Computed values

## 3C-SiC, diffusion of C-site N via C vacancies, q = +2, unpaired electrons: 1
RPA+ on HSE06's orbitals results
remark: HSE06's own value at that k-point differs by 0.34 eV from that with the cell's usual sampling, so the defect's levels disperse or its state differs; The program warned of lost_moment; this method missed its lab check
activation energy for 3D migration: 4.44 eV

## θ-Al2O3, diffusion of Al-site Ge via Al vacancies, q = -2
HSE06 results
remark: this method missed its lab check
migration energy along the [0 1 0] direction: 3.16 eV